Calculated properties

Within DFT-r2SCAN, an O atom (bonded to 4 In; 3.37 Å from the defect) at an O vacancy (charge +2; the missing O was bonded to 3 In; nearest metals In at 2.2 Å, In at 2.4 Å, In at 2.6 Å, In at 3.2 Å and In at 3.6 Å) in amorphous In2O3 (remark: such values missed their lab check; a learned potential made the glass) is found to have a quadrupole coupling C_Q of ¹⁷O of -1.65 MHz and a field-gradient asymmetry η of 0.62.

Within DFT-r2SCAN, an O atom (bonded to 2 In, 1 Ga and 1 Zn; 3.83 Å from the defect) at interstitial H (charge +1; as a hydroxyl; nearest metals In at 2.6 Å, Zn at 2.6 Å, In at 2.6 Å, Ga at 2.7 Å and Zn at 2.9 Å) in amorphous InGaZnO4 quenched at 3 K/ps (remark: such values missed their lab check; a learned potential made the glass; includes a lasting rearrangement of the glass) is found to have a quadrupole coupling C_Q of ¹⁷O of -2.42 MHz and a field-gradient asymmetry η of 0.76.